First-principles data

## a 5-atom Nb cluster on bare θ-TaN(0001), ending in Ta, lowest heaped or upright form
PBEsol results
shortest Nb-Nb distance within the cluster: 2.41 Å
shortest distance to a surface Ta atom: 2.67 Å
net Bader charge on the cluster: 0.03 e
net Hirshfeld spin moment on the cluster: 0.0 μB
adhesion energy against the free cluster frozen in this shape (positive if bound): 16.73 eV